Calculations on a N substitutional on As adjacent to a Zn substitutional on Ga in zinc-blende gallium monoarsenide (q = -1, C3v) with HSE06 at r2SCAN's lattice yield a ⟨d(N–Ga)⟩ (defect N, 3 neighbors, 64-site cell, 1 k-point) of 2.024 Å.